Relaxed structures from a DFT study of antisite disorder in CoSi2 (Fm-3m); long-range order parameter 0.74, where 1 is ordered and 0 random, begun with parallel moments

They can include metastable forms, forms that only their symmetry keeps from distorting, and reference structures, such as a clean host or a free molecule. Many lattices were held, and may come from another functional. Learned potentials proposed many of the starting structures, and made any amorphous part.

A periodic cell (69 Co and 138 Si atoms, net moment 0.8 μB), relaxed in PBEsol with the lattice free:
207
Lattice="10.6626 -2.6718 8.0403 2.7369 13.4436 -0.067 -5.3794 2.6033 13.4423" pbc="T T T"
Co 1.513 6.828 1.187
Si 1.404 1.321 1.282
Si 1.393 4.128 1.292
Co 3.927 12.022 1.407
Co 0.05 2.706 2.632
Co 5.35 8.122 2.618
Si 2.612 10.718 2.625
Co 2.726 0.161 2.706
Co 2.715 5.312 2.726
Si 1.317 6.615 3.946
Si 6.636 6.661 3.935
Si 4.116 12.265 3.873
Co 1.321 1.354 4.031
Si 4.037 1.407 4.039
Si 1.35 3.982 4.029
Si 4.029 4.026 4.035
Si 4.023 6.695 4.022
Si 1.316 9.185 4.044
Si 4.011 9.301 4.048
Si 6.653 12.23 3.977
Si -1.152 1.479 4.127
Si 1.332 12.1 4.139
Si 6.655 9.249 4.192
Co 8.12 7.836 5.244
Co 5.299 10.804 5.166
Co 2.689 13.389 5.31
Co 5.367 -0.048 5.371
Co 2.662 2.65 5.363
Co 0.007 5.315 5.369
Co 5.343 5.39 5.382
Co 2.65 8.007 5.351
Si 0.031 10.626 5.507
Si 6.6 12.048 6.527
Si 6.59 1.442 6.576
Si 6.584 3.977 6.601
Si 9.414 6.66 6.649
Si 6.556 6.921 6.638
Si 9.201 9.2 6.648
Si 4.109 9.424 6.605
Co 6.756 9.419 6.611
Si 6.5 -1.408 6.713
Si 1.308 1.306 6.68
Si 3.974 1.317 6.712
Si -1.328 3.999 6.704
Si 1.336 3.994 6.717
Si 3.964 4.006 6.674
Si 9.295 3.973 6.691
Si -1.34 6.631 6.678
Si 1.337 6.607 6.672
Si 3.95 6.673 6.697
Si 4.022 12.049 6.656
Si -1.356 1.349 6.751
Si 1.473 12.182 6.773
Si 1.467 9.196 6.898
Si 8.021 0.023 7.94
Co 2.668 -0.074 8.019
Co 10.584 2.634 7.989
Co 5.347 2.676 8.032
Co -0.024 7.957 8.04
Co 10.715 8.015 7.968
Co 5.23 8.107 7.984
Co 2.701 10.725 7.989
Co 0.072 13.421 7.997
Co -0.003 2.66 8.063
Co 2.678 5.321 8.102
Si 7.882 5.446 8.095
Si 7.82 10.595 8.104
Si 12.202 9.446 9.07
Si 9.538 -1.253 9.295
Si 1.312 1.259 9.348
Si -1.434 3.927 9.297
Si 3.92 3.89 9.343
Si -1.417 6.719 9.325
Si 1.414 6.788 9.314
Si 4.057 6.766 9.281
Si 9.428 9.285 9.349
Si -1.321 12.078 9.314
Si 1.381 12.055 9.343
Si 4.038 12.054 9.338
Si 6.512 -1.286 9.355
Si -1.304 1.284 9.404
Si 3.959 1.305 9.367
Si 1.379 3.892 9.394
Si 6.625 3.966 9.424
Si 9.486 3.951 9.447
Si 11.814 6.551 9.388
Si -1.235 9.374 9.375
Co 1.394 9.353 9.367
Si 3.915 9.382 9.389
Si 6.572 1.385 9.458
Si 9.422 1.404 9.466
Co 6.577 6.591 9.522
Si 9.297 6.75 9.475
Si 6.502 9.059 9.527
Si 6.585 12.133 9.453
Co 0.082 10.726 10.649
Si 10.816 10.845 10.592
Co 5.319 -0.03 10.731
Co 2.656 2.568 10.713
Co -2.64 2.675 10.721
Co 7.978 2.667 10.698
Co -2.627 8.054 10.75
Co 5.341 10.688 10.704
Co 2.75 13.39 10.676
Si 0.026 5.322 10.758
Si 5.265 5.319 10.816
Co 10.581 5.355 10.788
Co 2.684 7.978 10.75
Co 8.154 8.157 10.801
Si -1.116 12.187 11.874
Si -1.367 1.291 12.03
Si -3.944 3.988 12.048
Si 6.755 6.816 12.016
Si -1.2 9.377 11.981
Si 1.367 9.369 12.03
Si 1.472 12.049 12.006
Co 4.038 12.053 12.018
Si 6.656 12.072 12.039
Co -1.233 14.767 12.047
Si 1.28 1.341 12.064
Si 3.984 1.277 12.103
Si 6.641 1.337 12.1
Si 9.334 1.362 12.066
Co 1.213 4.001 12.086
Si 9.321 3.955 12.102
Si 9.26 6.603 12.06
Si 4.033 9.386 12.054
Si 6.692 9.433 12.111
Si 9.347 9.447 12.105
Si 9.33 12.188 12.107
Si -1.321 3.9 12.165
Si 3.718 3.869 12.207
Si 6.689 3.901 12.166
Si 1.383 6.709 12.177
Si -1.411 6.773 12.18
Si 3.919 6.764 12.2
Co 0.123 13.371 13.303
Co 8.016 0.001 13.389
Co 5.275 2.655 13.424
Co -2.648 5.338 13.407
Co 7.961 5.33 13.375
Co 5.374 8.038 13.386
Co -0.004 8.056 13.42
Co 2.701 10.695 13.373
Si -2.601 10.783 13.39
Co 8.091 10.784 13.362
Co 5.361 13.425 13.374
Co -0.103 2.544 13.488
Co 2.652 5.384 13.474
Si 4.137 11.958 14.545
Si 1.317 11.947 14.632
Si 1.062 14.896 14.602
Si 6.655 1.33 14.745
Si 1.378 1.407 14.685
Co 1.281 4.008 14.683
Si 4.022 6.693 14.744
Si 6.646 6.683 14.7
Si 4.003 9.321 14.704
Si 1.372 9.358 14.737
Si 6.707 9.386 14.746
Si 6.75 12.1 14.677
Si 9.42 12.149 14.73
Si -1.145 12.211 14.695
Si 3.976 1.323 14.825
Si -1.295 4.031 14.771
Si 3.996 4.047 14.769
Si 6.638 3.998 14.752
Si 9.222 6.515 14.831
Si -1.321 6.664 14.78
Si 1.309 6.676 14.794
Si 9.285 9.527 14.807
Si -1.38 9.234 14.865
Co 2.605 2.752 16.018
Co 8.093 8.03 16.002
Co 5.361 10.746 15.979
Co 5.331 -0.01 16.085
Co 7.986 2.671 16.073
Co -0.008 5.334 16.109
Co 5.349 5.364 16.091
Co 2.689 8.009 16.104
Si 2.662 13.383 16.082
Si 6.852 6.64 17.243
Si 6.847 11.968 17.227
Si 4.139 9.301 17.29
Si 3.938 11.795 17.346
Si 6.616 1.332 17.392
Si 1.43 1.497 17.394
Si 3.997 3.93 17.373
Si 1.282 4.029 17.402
Si 6.673 4.023 17.422
Si 3.92 6.564 17.361
Si 1.293 6.695 17.429
Si 9.45 12.118 17.38
Co 3.797 1.176 17.516
Co 6.643 9.299 17.472
Co 5.364 2.689 18.711
Co 8.132 10.8 18.705
Si 5.286 13.252 18.677
Co 2.627 5.318 18.764
Si 5.506 7.871 18.753
Si 4.119 1.305 19.883
Si 6.772 9.516 19.931
Si 4.054 4.026 19.966
Si 6.662 3.937 20.08
Si 6.783 11.991 20.06
Si 6.697 6.441 20.305
Co 5.26 0.053 21.324
